First-principles data

HSE03 predicts that the (11-20) surface of In3PAsSb (P3m1, no. 156) (t_film = 8.7 Å) has a computed min. direct gap of 1.376 eV.
PBE predicts that the (11-20) surface of KNdO2 (R-3m, no. 166) (t_film = 3.6 Å) has a surface energy of 0.67 J/m².
r2SCAN gives a neutral zirconium self-interstitial in t-zirconia (24 atoms/cell) a maximum change in position of a host atom of 0.191 angstrom.
PBE gives the (10-10) surface of 6H-ZnS (P63mc) (7.8 Å film) a computed Eg of 0.93 eV. Experimentally, bulk ZnS (6H, P63mc) has a band gap of 3.84 eV.
PBEsol gives the (11-20) surface of cadmium tin arsenide (R-3m, no. 166) (t_film = 8.0 Å) a nearest-neighbor distance averaged over all atoms of 2.709 angstrom, a vertical distance between the film's topmost and bottommost nuclei of 6.047 angstrom and a shortest interatomic distance of 2.688 angstrom.
PBE predicts that a neutral oxygen vacancy (site 1 of 2) in MgZnSn2O6 (R3, no. 146) (40-atom simulation cell, with respect to the elemental phases) has an E_f of 3.68 eV.
LDA (VWN) gives the (110) surface of B2 SrCd (t_film = 16.9 Å) a density of states within about 0.2 eV of the Fermi energy of 0.878 states/eV per atom.
HSE06 gives an isolated sheet of VCrBr6 a maximum spin magnetic moment on a single atom of 3.139 Bohr magnetons.
SevenNet-0 (machine-learned potential) predicts that the (001) surface of rock-salt HfC (Fm-3m) (11.6 Å film) has a surface energy of 1.72 J/m². In experiments on HfC (phase not stated), the mean surface energy is 1.825 J/m² (1773 K, multiphase equilibrium).
PET-OMAD-S (machine-learned potential) predicts that RbLaCl4 (R-3m, no. 166) has an elastic stiffness c44 of 22.41 GPa.
LDA gives Cu3RhCo2Al6 (Cmmm, no. 65) (remark: doubtful) a magnetic moment of 0.00 Bohr magnetons per atom.
PET-OMat-S+D3(BJ) (machine-learned potential) gives Tl3Al3P3Sb2As (P31m, no. 157) a heat of formation of -0.01 eV per atom.
PBEsol gives the (100) surface of Ga2SeS (Pmn2_1, no. 31) (t_film = 5.6 Å) an E_vac − E_CBM of 5.11 eV.
PBEsol predicts that a neutral arsenic-on-phosphorus antisite (site 1 of 2) in Ga6P2AsSb3 (Pm, no. 6) (24-atom simulation cell, with respect to the elemental phases) (remark: doubtful) has an E_f of 0.07 eV.
HSE06 predicts that Mg3PAs (Cmme) has a computed Eg of 1.12 eV.
r2SCAN gives B20 nickel monosilicide (P2_13, no. 198) (remark: doubtful: it includes the strain energy of another functional's geometry) a heat of formation of -0.37 eV per atom. As measured, NiSi (Pnma) has a formation enthalpy of -85.3 kJ/mol (298 K).
optB88-vdW gives a neutral tungsten vacancy in tungsten phosphide (P-6m2, no. 187) (36 atoms/cell) a density of states within about 0.4 eV of the Fermi energy of 0.389 states/eV per atom.
r2SCAN predicts that a phosphorus dopant on a carbon site in Hf4CN3 (Pm-3m, no. 221) (25% P-doped) (remark: doubtful: the k-mesh, or the interpolation on it, may be too coarse) has a density of states within about 0.4 eV of the Fermi energy of 0.285 states/eV per atom.
LAK predicts that a neutral tin vacancy in SnSi2O6 (C2/c, no. 15) (36 atoms/cell) has a net magnetic moment of the simulation cell (spin only) of 4 Bohr magnetons and a maximum spin magnetic moment on a single atom of 0.885 Bohr magnetons.
PBEsol predicts that Zn4SiGe3N8 (P1, no. 1) has an average nearest-neighbor distance around Si (CN = 4) of 1.761 angstrom.
r2SCAN+rVV10 gives the (110) surface of chromatite (calcium chromate) (t_film = 13.0 Å) (remark: doubtful) an E_vac − E_VBM of 7.75 eV.
PBE gives a mercury dopant on a bismuth site (site 2 of 2) in NiBi2TiS6 (R3, no. 146) (1-in-8 replacement) (remark: not the ground state) a net magnetic moment of the simulation cell (spin only) of 7 Bohr magnetons and a maximum spin magnetic moment on a single atom of 1.062 Bohr magnetons.
PET-MAD-S 1.6 (machine-learned potential) predicts that a neutral titanium-on-indium antisite in Ti3InN4 (Pm-3m, no. 221) (32-atom simulation cell, with respect to the elemental phases) has an E_f of -6.09 eV.
PET-MAD-S 1.6 (machine-learned potential) predicts that MgZn7O8 (Fm-3m, no. 225) has a mixing energy relative to ZnO and MgO in the Fm-3m structure of -2.809 meV/atom.
PBEsol predicts that an antimony dopant on a tellurium site in rhombohedral germanium telluride ((0001)-oriented, in-plane biaxial strain of +1%, 1 of 16 sites doped) has an a-axis lattice constant of 4.197 angstrom, a cell parameter along the c axis of 10.23 angstrom, an average of the 6 shortest interatomic distances from the doping site of 2.895 angstrom and a relative change in volume per atom of -1.173 %.
PET-OMat-S (machine-learned potential) predicts that the (100) surface of NiSi2P3 (Imm2, no. 44) (t_film = 10.5 Å) has a surface energy of 0.81 J/m².
PBE predicts that the (10-10) surface of wurtzite CdSe (P63mc) (7.6 Å film) has a surface energy of 0.23 J/m².
LDA predicts that a (11-20)-oriented film of LiPt (approx. thickness 8 Å, In instead of the outermost Li) has a vacuum work function of 4.32 eV.
LDA gives Ni2B (I4/mcm) (remark: doubtful: it includes the strain energy of another functional's geometry) a heat of formation of -0.34 eV per atom. In experiments on it, the formation enthalpy is -63.8 kJ/mol (tetragonal, 298 K).
LDA gives a bismuth dopant on a tellurium site in platinum ditelluride (P-3m1, no. 164) (1-in-18 replacement) (remark: doubtful: it includes the strain energy of another functional's geometry) a ΔE_sub of 0.08 eV.
PBEsol gives AlGaIn2O6 (R3, no. 146) a CBM effective mass of 0.23 m_e.
PBEsol predicts that a neutral tin-on-nickel antisite in Sc2Ni2Sn (P4/mbm, no. 127) (30 atoms/cell) has a density of states within about 0.4 eV of the Fermi energy of 0.608 states/eV per atom.